First-principles data

When Mn2RuAl5 (space group Imm2) is calculated with r²SCAN (remark: doubtful), the density of states within about 0.4 eV of the Fermi level is 0.444 states/eV per atom, the spin polarisation near the Fermi level is 4.71 % and the largest spin moment on one atom is 2.943 μB.
When a neutral Ni-on-Mg antisite defect (Ni_Mg) in MgNiSi (space group No. 129) (48-atom cell, from the pure elements) is calculated with MS-B86bl (remark: doubtful: it includes the strain energy of another functional's geometry), the formation energy is 0.91 eV.
We ran r²SCAN on Ti2Pt2GaSb (space group I-42d) and found that its lattice constant a is 6.087 Å and its lattice constant c is 12.15 Å.
We ran r²SCAN on a neutral vacancy on the Ga sublattice (V_Ga) (site 1 of 3) in Ga3B2P5 (space group No. 160) (30-atom cell, from the pure elements) and found that its formation energy is 3.16 eV.
When the neutral Xe interstitial (Xe_i) in GeSi13 (space group No. 160) (42-atom cell) is calculated with GGA-PBEsol, the largest shift of a host atom is 1.583 Å.
When RuFeRhGa (space group No. 216) is calculated with HSE (remark: doubtful: it includes the strain energy of another functional's geometry), the formation energy is -0.62 eV/atom.
We ran HSE on a neutral Sb-on-Se antisite defect (Sb_Se) in Sc6Sb3AsSe2 (space group No. 12) (36-atom cell) and found that its density of states within about 0.4 eV of the Fermi level is 0.272 states/eV per atom.
We ran HSE on a N dopant on a S site (N_S) (site 8 of 9) in a sheet of ordered W0.4Mo0.6S1.8Se0.2 (5.56% N) (remark: doubtful) and found that its net spin moment of the cell is 0.000 μB and its largest spin moment on one atom is 0.000 μB.
We ran r²SCAN+rVV10 on a Ni dopant on an Au site (Ni_Au) in LaAuAgGe2 (space group No. 119) (11.1% Ni) and found that its density of states within about 0.4 eV of the Fermi level is 0.284 states/eV per atom.
When a Si dopant on a Ga site (Si_Ga) in MAX-phase Nb2GaC (1 in 8) is calculated with HSE, the substitution energy is 0.12 eV.
We ran HSE on a neutral Sb vacancy in CsKCd2Sb2 (space group P-3m1) (24-atom cell) (remark: doubtful: the moment doesn't fit the electron count, so bands are partly filled on this k-mesh) and found that its calculated gap between filled and empty levels is 0.000 eV, its net spin moment of the cell is 0.500 μB and its largest spin moment on one atom is 0.029 μB.
We ran HSE on a neutral vacancy on the O sublattice (V_O) (site 1 of 2) in Ba3Fe2O5Te (space group No. 123) (33-atom cell) (remark: not the ground state) and found that its net spin moment of the cell is 27.98 μB and its largest spin moment on one atom is 4.047 μB.
We ran PET-OMat-S (machine-learned potential) on a Ru dopant on a Ta site (Ru_Ta) (site 2 of 2) in 4Hb-TaSe2 (space group No. 194) (1 in 12) (remark: doubtful: it includes the strain energy of another functional's geometry) and found that its substitution energy is 0.87 eV.
We ran r²SCAN on a neutral vacancy on the Nb sublattice (V_Nb) in Hf4NbC2N3 (space group No. 107) (50-atom cell, from the pure elements) (remark: doubtful) and found that its formation energy is 3.81 eV.
We ran optB88-vdW on a freestanding sheet of HfPt2Se3Te3 (space group No. 8) (1 layer) (remark: doubtful) and found that its ionization energy is 4.75 eV.
We ran WC on the neutral H interstitial (H_i) in Zn2SnSi2O8 (space group No. 12) (26-atom cell, from the pure elements) (remark: doubtful: it includes the strain energy of another functional's geometry) and found that its formation energy is 0.24 eV.
We ran HSE on an In dopant on a Pd site (In_Pd) (4-fold site) in ZrPd6Si4 (space group No. 187) (1 in 18) and found that its density of states within about 0.4 eV of the Fermi level is 0.282 states/eV per atom.
When a (110)-oriented Zr3Fe surface (space group No. 123) (9.0 Å film) is calculated with HSE, the density of states within about 0.2 eV of the Fermi level is 0.729 states/eV per atom and the spin polarisation near the Fermi level is -18.60 %.
When K2Pb2Ge2O7 (space group No. 147) is calculated with DFT-LDA (remark: doubtful: it includes the strain energy of another functional's geometry), the formation energy is -1.84 eV/atom.
We ran MACE-MPA-0 (machine-learned potential) on Cu4CrFeSi2Se8 (space group Amm2) and found that its volume is 21.9 Å³/atom.
We ran r²SCAN on CsVAs2S7 (space group No. 5) and found that its net magnetic moment is 0.18 μB/atom.
We ran HSE on the (001) surface of Li4SeO5 (space group C2/c) (3.9 Å film) and found that its surface energy is 0.67 J/m2.
We ran r²SCAN on SrLa5Au6 (space group No. 65) and found that its formation energy is -0.84 eV/atom.
When a (101)-oriented CsCo2S2 surface (space group No. 139) (7.1 Å film) is calculated with r²SCAN, the electron affinity is 3.71 eV.